Al7RhNi6Ag2 (space group I-42m); DFT (r2SCAN) (remark: doubtful: it includes the strain energy of another functional's geometry); ΔH_mix relative to Al4Ni3Ag (P-4m2) and Rh4Ni3Ag (P-4m2) -148.4 meV/atom